Computed values

[r²SCAN] ordered In0.6Ga0.4P (C2), Ge replacing P (Ge(P)) (site 1 of 3), 1 out of 15: substitution energy E_sub = 1.79 eV
[HSE06] germanium(IV) selenide (I-42d), C replacing Ge (C(Ge)), 1 out of 10: substitution energy E_sub = 3.40 eV
[r2SCAN+rVV10] strontium orthovanadate (R-3m), Ta replacing vanadium (Ta(V)), 1 out of 4: substitution energy E_sub = -0.25 eV
[PBEsol] AgCu7 (P2/m), Li replacing Cu (Li(Cu)) (site 5 of 5), 1 out of 28: substitution energy E_sub = -0.25 eV
[rev-vdW-DF2] niobium(IV) selenide (P63/mmc), Bi replacing Nb (Bi(Nb)) (site 2 of 2), 1 out of 12 (remark: doubtful: it includes the strain energy of another functional's geometry): substitution energy E_sub = 3.50 eV
[HSE06] Ga7Te10 (R32), Pt substituting for Te (site 3 of 5), 1 in 20: substitution energy E_sub = 0.73 eV
[PET-MAD-S 1.6 (machine-learned potential)] Pd13Te3 (Fd-3m), Se replacing Te (Se(Te)) (site 1 of 2), 1 out of 6: substitution energy E_sub = 0.36 eV
[r2SCAN+rVV10] L21 FeCo2Ge, As replacing Fe (As(Fe)), 1 out of 8: substitution energy E_sub = 1.81 eV
[PBEsol] Mg4La2RhAg (Amm2), K replacing La (K(La)) (13-fold site), 1 out of 8: substitution energy E_sub = 1.39 eV
[r²SCAN] alpha-nickel(II) molybdate, Na replacing Mo (Na(Mo)) (site 2 of 2), 1 out of 4 (remark: doubtful): substitution energy E_sub = 8.74 eV
[PET-MAD-S 1.6 (machine-learned potential)] HgTe (F-43m), Sn substituting for Te, 1 in 16: substitution energy E_sub = 1.50 eV
[HSE06] Ni2Ag2In5Bi (P3m1), Pb replacing In (Pb(In)) (6-fold site), 1 out of 15: substitution energy E_sub = 0.56 eV
[MACE-MPA-0 (machine-learned potential)] ScRhAu2 (I4/mmm), Hf substituting for Sc, 1 in 9: substitution energy E_sub = -0.14 eV
[BEEF-vdW] Zr2Ni2GeSb (Fdd2), Hf substituting for Zr, 1 in 8 (remark: doubtful: it includes the strain energy of another functional's geometry): substitution energy E_sub = 0.23 eV
[HSE06] La3Co2Ni4 (C2/m), Y replacing La (Y(La)) (site 2 of 2), 1 out of 9: substitution energy E_sub = -0.28 eV
[r²SCAN] delafossite copper(I) aluminate (R-3m), Pd replacing Al (Pd(Al)), 1 out of 13: substitution energy E_sub = 7.87 eV
[PBEsol] barium titanium oxide (C2221), H replacing O (H(O)) (site 5 of 5), 1 out of 18: substitution energy E_sub = 4.18 eV
[vdW-DF2] Ba2SrS3 (P-3m1), La substituting for Ba, 1 in 18 (remark: doubtful: it includes the strain energy of another functional's geometry): substitution energy E_sub = 0.42 eV
[r2SCAN+SOC] MoSi2-type Ti2Pd (I4/mmm), W replacing Ti (W(Ti)), 1 out of 18 (remark: doubtful): substitution energy E_sub = 1.33 eV
[PBEsol] InGaS2 (I4/mcm), Hg substituting for Ga, 1 in 8: substitution energy E_sub = 1.87 eV
[HSE06] InGaBAs3 (Imm2), Ge substituting for As (next to 2 B), 1 in 15 (remark: doubtful: it includes the strain energy of another functional's geometry): substitution energy E_sub = 0.86 eV
[r²SCAN] TiTa2C2 (C2/c), N replacing C (N(C)), 1 out of 12: substitution energy E_sub = -1.29 eV
[PET-OMAD-S (machine-learned potential)] Pt2CuAl (P4/mmm), Sn replacing Al (Sn(Al)), 1 out of 8: substitution energy E_sub = 1.60 eV
[MS1] InSnBr3 (R3c), Pb replacing In (Pb(In)), 1 out of 6 (remark: doubtful: it includes the strain energy of another functional's geometry): substitution energy E_sub = 1.13 eV
[r2SCAN+rVV10] ordered Sn1.5Si1.5N4 (C2), Ga replacing Si (Ga(Si)) (site 2 of 2), 1 out of 6 (remark: doubtful: it includes the strain energy of another functional's geometry): substitution energy E_sub = 2.26 eV
[PBEsol] SbSeCl, Br substituting for Cl in a sheet, 1 in 12: substitution energy E_sub = 0.17 eV
[r²SCAN] Na3AlAs2 (Ibam), P replacing As (P(As)), 1 out of 16: substitution energy E_sub = 0.04 eV
[r2SCAN+SOC] TaPd2 (Immm), Ga replacing Pd (Ga(Pd)), 1 out of 18: substitution energy E_sub = 0.13 eV
[PET-OMat-S+D3(BJ) (machine-learned potential)] ordered Mg0.25Cd0.5Zn0.25Te (P1), In replacing Mg (In(Mg)), 1 out of 4: substitution energy E_sub = 1.44 eV
[MACE-MPA-0 (machine-learned potential)] ordered Hf0.25Ti0.75MoC2 (P-1), Si replacing C (Si(C)) (site 2 of 3), 1 out of 24: substitution energy E_sub = 1.74 eV
[LDA] BaGe2 (Pnma), K substituting for Ba (9-fold site), 1 in 16 (remark: doubtful: it includes the strain energy of another functional's geometry): substitution energy E_sub = 1.77 eV
[PBEsol] dimanganese nitride (P-31m), O replacing N (O(N)) (site 1 of 2), 1 out of 9: substitution energy E_sub = -0.03 eV